First-principles data

B1 zinc monoxide; DFT-PBEsol; maximum phonon frequency at Γ (simulation cell): 500.8 1/cm
AgLa3GeS7 in #173, under biaxial strain of +2% in the (0001) plane, other dimensions fixed; DFT-PBE; computed band gap: 2.01 eV [lab value: unstrained AgLa3GeS7 (hexagonal, P63): band gap 2.5 eV]